Calculated properties

1. LiNbO3-type LiTaO$_{3}$, Zr-for-Li substitution (ZrLi): r2SCAN with HSE06 band edges + a polaron self-interaction correction (remark: a charge may not be stable) zero phonon line (hole capture at charge +2) 4.74 eV, relaxation energy (hole capture at charge +2) 1.02 eV, mean phonon energy (hole capture at charge +2) 69 meV, lower bound on the Huang Rhys factor (hole capture at charge +2) 14.8, classical barrier to nonradiative capture (hole capture at charge +2) 3.37 eV, emission width at 300 K (hole capture at charge +2) 0.67 eV
2. bixbyite In2O3 (Ia-3), Si on In's site next to interstitial O, charge 0, spin 1/2, on the In site with 6 O at a mean 2.19 Å, about C1 symmetry, nucleus: Si with 4 O at 1.62 to 1.68 Å, part of the defect, 3.49 Å from the atom with the most spin: PBEsol on HSE06 geometries (remark: this charge is never the stable one) net spin on the atom (in its Voronoi cell) 0.009 electrons
3. α-Al2O3 (R-3c), La on Al's site next to interstitial H, charge -1, C1 symmetry, atom: the defect's H, with 2 Al, 3 O and 1 La as neighbours: r2SCAN meta-GGA single-atom (Einstein) wavenumber (stiffest axis, with all other atoms held) 1945 cm-1, single-atom (Einstein) wavenumber (middle axis, with all other atoms held) 1428 cm-1, single-atom (Einstein) wavenumber (softest axis, with all other atoms held) 1176 cm-1
4. α-cristobalite SiO2(101) with 4.9 single silanols per nm², band of the O-H stretch of OH bonded to Si (3 modes per cell) at the reacting site before the step O-H* + HfBr4 → O-HfBr3* + HBr, 1.6 nm² cell: rev-vdW-DF2 (remark: not checked against measurements) infrared intensity (per cell, field normal to the surface) 8.3 km/mol
5. InGaZnO$_{4}$ (P2/m, monoclinic), vacancy-vacancy pair (VZn–VZn), Ga and Zn ordered in rows, charge -1, spin 1/2, about C1 symmetry, nucleus: In with 5 O at 2.09 to 2.18 Å, 3.23 Å from the atom with the most spin: r2SCAN on HSE06 geometries (remark: the isotropic part lacks core polarization) isotropic ¹¹⁵In hyperfine coupling a -7.00 MHz, axial ¹¹⁵In hyperfine coupling b (A∥ = a + 2b) 0.79 MHz
6. a Si dangling bond (backed by one Ge, one O and one Si) near the interface of HfO2/SiO2 on Si0.5Ge0.5(001) strained to Si, 0.6 Å into the Si0.5Ge0.5 from interface 1, the upper (001) face of Si0.5Ge0.5 against SiO2, Fermi level at the VBM of Si0.5Ge0.5, against H2 molecules: HSE06 hybrid DFT (remark: one site in one model; not checked against measurements) formation energy from the H-passivated site (charge +1) 1.26 eV, formation energy from the H-passivated site (charge 0) 1.25 eV, formation energy from the H-passivated site (charge -1) 2.08 eV
7. Al-doped HfO$_{2}$/SiO$_{2}$ bilayer on the Si(001) substrate, Hf atom (bonded to 6 O at 1.99 to 2.23 Å; 0.4 Å into the amorphous SiO2 from the SiO2/HfO2 interface nearest the channel's lower face) in a stack: HSE06 hybrid DFT (remark: one small model of the interface) intrinsic-atomic-orbital (IAO) charge of Hf (ground state) 1.65 e
8. Ir, vacancy-assisted diffusion of substitutional Pt on Ir sites, path: the lowest for long-range travel: r2SCAN meta-GGA (remark: the same calculation in PBEsol missed its lab check) migration volume (positive if pressure raises the barrier) 3.6 Å³, slope of the migration barrier with tensile biaxial strain in the (111) plane (minimum over orientations) -165 meV/%, slope of the migration barrier with tensile biaxial strain in the (111) plane (maximum over orientations) -88 meV/%, slope of the migration barrier with tensile strain under uniaxial stress along [100] (minimum over orientations) -193 meV/%, slope of the migration barrier with tensile strain under uniaxial stress along [100] (maximum over orientations) 44 meV/%